Simulation summary

r2SCAN meta-GGA run on rock-salt lanthanum monosulfide finished: resistivity ρ at 300 K = 18.3 μΩ cm; vs expt.: resistivity = 30 μΩ cm (NaCl type)
r2SCAN meta-GGA run on L12 ZrIr3 (Pm-3m), +3% biaxial strain parallel to (001) finished: resistivity ρ at 300 K = 12.8 μΩ cm
GGA-PBEsol run on Ti2TaNbC4 (P4/mmm) finished: resistivity ρ at 300 K = 17.0 μΩ cm
GGA-PBEsol run on rubidium (Im-3m) finished: resistivity ρ at 300 K = 13.7 μΩ cm; vs expt.: resistivity = 12.5 μΩ cm (bcc, 293 K)
r2SCAN meta-GGA run on NbTaN2 (P-3m1) finished: resistivity ρ at 300 K = 21.7 μΩ cm
GGA-PBEsol run on NbMo (P4/mmm), 3 + 3 superlattice finished: resistivity ρ at 300 K = 6.0 μΩ cm
GGA-PBEsol run on AlCu (Pmmn) finished: resistivity ρ at 300 K = 6.2 μΩ cm; vs expt.: AlCu (body-centered orthorhombic): resistivity = 11.4 μΩ cm
GGA-PBEsol run on B1 niobium monocarbide, -0.8% biaxial strain parallel to (001) finished: resistivity ρ at 300 K = 16.8 μΩ cm; vs expt.: unstrained NbC (cubic, Fm-3m): resistivity = 51.1 μΩ cm